{"compound": "In2O3 (amorphous)", "system": "In atom (bonded to 5 O and 1 H; to 6 O without the defect; 2.17 Å from the defect) at an O vacancy holding one H (charge +1; as H on metal; the missing O was bonded to 4 In; nearest metals In at 2.2 Å, In at 2.2 Å, In at 2.4 Å, In at 2.6 Å and In at 3.6 Å)", "method": "DFT-r2SCAN", "remark": "such values missed their lab check, which had only other elements; a learned potential made the glass; includes a lasting rearrangement of the glass", "quadrupole coupling C_Q of ¹¹⁵In [MHz]": 251, "field-gradient asymmetry η": 0.56}
{"compound": "palladium monosilicide", "space_group": "Pnma", "system": "point defect V_Pd", "method": "DFT-PBEsol", "remark": "the same calculation in r2SCAN missed its lab check on diffusion in compounds", "migration barrier (along b) [eV]": 1.58, "activation energy of diffusion, formation plus migration (along b, stoichiometric crystal at 300 °C) [eV]": 2.53}